First-principles data

Crystal & Space group & Case & Method & Remark & Result \\
\hline
carbon tetraiodide & Fdd2 & - & rev-vdW-DF2 & doubtful & hole mass (harmonic mean over directions) 1.452 m_e \\
TiRh₇ & Fm3̄m & +2% (110) biaxial strain & WC & - & calculated band gap 0.00 eV \\
PdAu3Sn6 & P3m1 & - & SevenNet-0 (machine-learned potential) & - & elastic constant C44 10.77 GPa; Poisson's ratio (Hill average) 0.436; longitudinal speed of sound in a polycrystal 2.807 km/s; transverse speed of sound in a polycrystal 0.948 km/s; elastic Debye temperature 110.6 K \\
Ti₅W & Amm2 & - & LDA & doubtful: it includes the strain energy of another functional's geometry & formation energy 0.06 eV per atom \\
Ba4N4ClF & C2 & - & SCAN+rVV10 & - & density of states within about 0.2 eV of the Fermi level 0.417 states/eV per atom \\
ScGa₂AlN₄ & Pm & at p = 6 GPa & r²SCAN & - & electron effective mass 0.30 electron masses \\
HfScIr₂ & Fm3̄m & - & CHGNet 0.3.0 (machine-learned potential) & doubtful: the cell is unstable against strain in DFT & bulk modulus 168 GPa \\
Pt₂Ge₃Se₅ & R3̄m & at p = 12 GPa & GGA-PBEsol & - & volume 17.5 Å³ per atom \\